According to r²SCAN, monoclinic CrCsS7Sb2 in C2 has a formation energy from the elements of -0.57 eV per atom.

According to WC, trigonal HfMn3Zn8 in P3m1 has an average DOS within approximately ±0.4 eV of the Fermi level of 0.615 states/eV per atom, a spin polarization P close to the Fermi level of -58.66 % and a maximum site-projected spin moment of 3.838 Bohr magnetons.

According to GGA-PBEsol, trigonal Au5In2Sn2 in P-3m1 has a formation energy from the elements of -0.11 eV per atom.

At the DFT-LDA level, TiPtS2Se2 in Pm (remark: doubtful: the gap is so narrow that the bands may be crossed or inverted) shows a calculated energy gap of 0.09 eV.